- Y3MnAl3Si2 in P-62m, Sc substituting for Y, 1 in 9: PBEsol+DMFT (remark: not the ground state) largest lasting magnetic moment of any d shell in the paramagnetic regime 2.335 μB, largest instantaneous d-shell magnetic moment 2.796 μB
- Cr3Fe3GeAs2 in P-62m: PBEsol+DMFT largest lasting magnetic moment of any d shell in the paramagnetic regime 2.324 μB, largest instantaneous d-shell magnetic moment 2.908 μB
- BaLa2PdO5 in P4/mbm, In atom occupying a Pd lattice site (In_Pd), 1 in 4: PBEsol+DMFT largest lasting magnetic moment of any d shell in the paramagnetic regime 0.755 μB, largest instantaneous d-shell magnetic moment 0.971 μB
- Fe2Co3Ni2 in C2/m: PBEsol+DMFT largest lasting magnetic moment of any d shell in the paramagnetic regime 2.192 μB, largest instantaneous d-shell magnetic moment 2.569 μB
- ZrMnRh2 in Fm-3m: PBEsol+DMFT largest lasting magnetic moment of any d shell in the paramagnetic regime 4.024 μB, largest instantaneous d-shell magnetic moment 4.113 μB
- CuCo2Te4 in I4_1/amd: PBEsol+DMFT largest lasting magnetic moment of any d shell in the paramagnetic regime 0.078 μB, largest instantaneous d-shell magnetic moment 1.313 μB
- cubic BaFeO3 in Pm-3m: PBEsol+DMFT largest lasting magnetic moment of any d shell in the paramagnetic regime 3.808 μB, largest instantaneous d-shell magnetic moment 3.963 μB
- infinite-layer CaCuO2: PBEsol+DMFT largest lasting magnetic moment of any d shell in the paramagnetic regime 0.218 μB, largest instantaneous d-shell magnetic moment 0.788 μB
- Al4Co4Ni4Cu3Ag in Immm: PBEsol+DMFT largest lasting magnetic moment of any d shell in the paramagnetic regime 0.532 μB, largest instantaneous d-shell magnetic moment 1.454 μB, ratio of the quasiparticle effective mass to the band mass 1.800
- MnRhCoSi in F-43m, Ni atom occupying a Co lattice site (Ni_Co), 1 in 8: PBEsol+DMFT largest lasting magnetic moment of any d shell in the paramagnetic regime 3.619 μB, largest instantaneous d-shell magnetic moment 3.765 μB
- Co4NiPd3 in P-6m2: PBEsol+DMFT largest lasting magnetic moment of any d shell in the paramagnetic regime 1.469 μB, largest instantaneous d-shell magnetic moment 1.848 μB, ratio of the quasiparticle effective mass to the band mass 3.463
- Ti5Ga11 in P4mm: PBEsol+DMFT largest lasting magnetic moment of any d shell in the paramagnetic regime 0.185 μB, largest instantaneous d-shell magnetic moment 1.644 μB
- filled skutterudite Co4SnSb12: PBEsol+DMFT largest lasting magnetic moment of any d shell in the paramagnetic regime 0.074 μB, largest instantaneous d-shell magnetic moment 1.328 μB
- MoFe3Ir12 in P4/mmm: PBEsol+DMFT (remark: not the ground state) largest lasting magnetic moment of any d shell in the paramagnetic regime 1.381 μB, largest instantaneous d-shell magnetic moment 2.238 μB
- copper(II) metasilicate (CuSiO3) in Pmma, Ti atom occupying a Cu lattice site (Ti_Cu), 1 in 6: PBEsol+DMFT (remark: not the ground state) largest lasting magnetic moment of any d shell in the paramagnetic regime 0.914 μB, largest instantaneous d-shell magnetic moment 0.970 μB
- Sr3Fe2SnO9 in P-3, neutral Sr vacancy defect (Vac_Sr) (site 2 of 2), 45-atom cell: PBEsol+DMFT largest lasting magnetic moment of any d shell in the paramagnetic regime 4.125 μB, largest instantaneous d-shell magnetic moment 4.230 μB
- BaSr3Ni2Bi2O12 in P-4m2: PBEsol+DMFT largest lasting magnetic moment of any d shell in the paramagnetic regime 0.222 μB, largest instantaneous d-shell magnetic moment 1.256 μB, ratio of the quasiparticle effective mass to the band mass 1.427
- FeCoNi4(110) surface in Pmm2, 4.0 Å film: PBEsol+DMFT largest lasting magnetic moment of any d shell in the paramagnetic regime 2.730 μB, largest instantaneous d-shell magnetic moment 2.884 μB
- Ti3MoC3N in R3m: PBEsol+DMFT largest lasting magnetic moment of any d shell in the paramagnetic regime 0.084 μB, largest instantaneous d-shell magnetic moment 1.726 μB
- PtNi5Ga2 in I4/mmm, neutral Ni vacancy defect (Vac_Ni) (next to 4 Ga and 8 Ni), 32-atom cell: PBEsol+DMFT largest lasting magnetic moment of any d shell in the paramagnetic regime 0.258 μB, largest instantaneous d-shell magnetic moment 1.020 μB
- Sc3CoIn2 in P4/mmm: PBEsol+DMFT largest lasting magnetic moment of any d shell in the paramagnetic regime 0.610 μB, largest instantaneous d-shell magnetic moment 1.512 μB
- Fe2RhPd in P4/mmm: PBEsol+DMFT largest lasting magnetic moment of any d shell in the paramagnetic regime 2.711 μB, largest instantaneous d-shell magnetic moment 2.898 μB
- Mg11MnB4N12 in Amm2, far pair: PBEsol+DMFT largest lasting magnetic moment of any d shell in the paramagnetic regime 4.684 μB, largest instantaneous d-shell magnetic moment 4.719 μB
- CaCo2As2 in Cmme, Sr atom occupying a Ca lattice site (Sr_Ca), 1 in 6: PBEsol+DMFT largest lasting magnetic moment of any d shell in the paramagnetic regime 0.396 μB, largest instantaneous d-shell magnetic moment 1.451 μB